Computed values

LaGe2TaO8 (I-4), Ba substituting for La, 1 in 4 / GGA-PBEsol (remark: doubtful: the cell isn't fully relaxed) / net spin magnetisation per cell: 0.333 Bohr magnetons / largest local spin magnetic moment μ_spin: 0.072 Bohr magnetons
HfFeGe(100) slab (I4/mmm), d_slab = 5.6 Å / mBEEF / mean density of states in a window of roughly ±0.2 eV centred on E_F: 0.512 states/eV per atom / DOS spin polarization near E_F: -15.36 % / largest local spin magnetic moment μ_spin: 2.395 Bohr magnetons